| Formula | Case | Method | Remark | Result |
|---|---|---|---|---|
| a-HfO₂ with OH at 6.7 per nm², then chlorine-substituted (Cl for OH, 6.7 per nm²) | recoil ejection of HfCl from the surface, kick along the outward normal to the group HfCl as a whole, which has 2 Hf-O and 3 Hf-Cl bonds to the surface and whose Hf lies 2.37 Å below the highest atom, 1.19 nm² cell at 0 K, one trajectory after a recoil of 15.26 eV, the departing fragment being the kicked atoms with any ligands that hung on them, less any that have broken away | r2SCAN molecular dynamics | a learned potential made the glass | rise of the departing fragment (at 158.71 fs) 3.51 Å; rise of the departing fragment (at 197.01 fs) 4.03 Å; rise of the departing fragment (at 240.72 fs) 4.50 Å |
| copper (111) (clean starting surface, added hydrogen coverage 13.7 nm⁻²) | recoil ejection of CuH from the surface, kick along the outward normal to the group CuH as a whole with ligands that it shared with its neighbours, which has 9 Cu-Cu, 2 Cu-H and 2 H-Cu bonds to the surface and whose Cu lies 0.79 Å below the highest atom, 0.66 nm² cell at 0 K, one trajectory after a recoil of 5.716 eV, the departing fragment being the kicked atoms with any ligands that hung on them, less any that have broken away | r2SCAN molecular dynamics | - | rise of the departing fragment (at 13.95 fs) 0.57 Å; rise of the departing fragment (at 26.97 fs) 1.07 Å; rise of the departing fragment (at 40.17 fs) 1.55 Å; rise of the departing fragment (at 55.57 fs) 2.04 Å; rise of the departing fragment (at 73.17 fs) 2.51 Å; rise of the departing fragment (at 99.57 fs) 3.03 Å |
| amorphous InGaZnO₄ after 7.7 per nm² O-to-2 F replacements on the bare surface | recoil ejection of ZnF from the surface, kick along the outward normal to the group ZnF as a whole with ligands that it shared with its neighbours, which has 1 Zn-O, 3 Zn-F and 1 F-Ga bonds to the surface and whose Zn lies 1.01 Å below the highest atom, 1.16 nm² cell at 0 K, one trajectory after a recoil of 7.113 eV, the departing fragment being the kicked atoms with any ligands that hung on them, less any that have broken away | r2SCAN molecular dynamics | may be off, as the trajectory didn't conserve energy well; a learned potential made the glass | rise of the departing fragment (at 147.83 fs) 3.53 Å; rise of the departing fragment (at 188.89 fs) 4.04 Å; rise of the departing fragment (at 227.89 fs) 4.54 Å |